Calculated properties

aluminum sulfide (space group I-42d), (001) surface plane
functional: r2SCAN
surface energy: 0.25 J/m2

lead chromate (space group P21/c), (100) surface plane, ISPIN = 1
functional: r2SCAN+rVV10
surface energy: 0.42 J/m2

Ag3F8 (space group P21/c), (100) surface plane
functional: r2SCAN
surface energy: 0.30 J/m2

ZnIn2As2Te (space group Imm2), (011) surface plane
functional: r2SCAN
remark: may be polar
surface energy: 0.60 J/m2